{"compound": "ZnEt2 adsorbed on β-Si3N4(0001) with 6.0 Cl and 6.0 NH per nm²", "system": "coverage 0.67 per nm², intact", "method": "RPBE-D3//r2SCAN+rVV10", "remark": "not checked against measurements; at best metastable, as a reacted form is lower in r2SCAN+rVV10", "adsorption energy (negative if bound) [eV]": -0.39}
{"compound": "(0001) face of wurtzite-structure ZnO after hydroxylation, carrying 5.6 OH bridges per nm²", "system": "C atom (in C2H5; bonded to 2 H and C, and to Zn of the surface) of reacted ZnEt2 (split into C2H5Zn (on O) and C2H5 (on Zn)), surface coverage 0.92 nm⁻²", "method": "r2SCAN ΔSCF on r2SCAN+rVV10 geometries", "remark": "not checked against measurements; the slab has an unscreened polarization field; other products may be lower", "core-level C 1s binding-energy shift (relative to C bonded to 2 H, C and Zn in gaseous ZnEt2) [eV]": -3.02, "initial-state part of the C 1s shift (relative to C bonded to 2 H, C and Zn in gaseous ZnEt2) [eV]": -1.42, "final-state (screening) part of the C 1s shift (relative to C bonded to 2 H, C and Zn in gaseous ZnEt2) [eV]": -1.60}
{"compound": "Pca2_1 Hf0.5Zr0.5O2 (011) slab in vacuum (8 cation layers)", "system": "polarized along c, alternating planes of hafnium and zirconium, 1 oxygen per 37 Å² of each face exchanged one-to-one for NH", "method": "PBEsol on r2SCAN+rVV10 geometries", "remark": "not checked against measurements; includes the effect of the field from its faces' net charge; it may have no barrier to the lower form; only metastable", "excess energy per surface area (mean of both faces, relative to the crystal and free NH3 and H2O at 0 K) [J/m²]": 2.066, "energy relative to the bulk monoclinic (P21/c) phase and free NH3 and H2O at 0 K [meV per cation]": 659.4}
{"compound": "an extra N atom in amorphous W4N", "system": "in one cell, at the most stable site, with nearby atoms W 2.03, W 2.06, W 2.13, W 2.14, W 2.16 Å away", "method": "r2SCAN meta-GGA", "remark": "a learned potential made the glass", "Bader charge of N [e]": -1.54, "rough partial volume of N [Å³]": 5.0, "largest displacement of a host atom (one of N) [Å]": 0.78}